DFT results

tetragonal ordered GaP0.2Sb0.8 [I-4, no. 82]
functional: HSE06@PBE
calculated bandgap energy: 1.02 eV

anatase-type SnO2, pressurized to 9 GPa
functional: GW (G₀W₀@PBE)
calculated bandgap energy: 3.78 eV
experimental value: SnO2 (P42/mnm) at ambient pressure: band gap = 3.6 eV (0 K)

Zr3SiO8 [P-43m], +2.4% uniaxial strain along [110]
functional: GLLB-SC
calculated bandgap energy: 6.76 eV

lonsdaleite (C) [P63/mmc, no. 194]
functional: GW (G₀W₀@LDA)
calculated bandgap energy: 4.76 eV
experimental value: C (phase not stated): band gap = 5.5 eV (indirect)